grain boundary diffusion of Al along the Σ5 (310)[001] symmetric tilt grain boundary in fcc Ir; PBEsol (remark: the same calculation in r2SCAN missed its lab check); Al–V pair migration energy along [001] (Ir sites) 1.46 eV; Al–V pair migration energy along [1-30] (Ir sites) 1.54 eV; diffusion barrier of the Al interstitial or interstitialcy along [001] 2.02 eV; diffusion barrier of the Al interstitial or interstitialcy along [1-30] 1.56 eV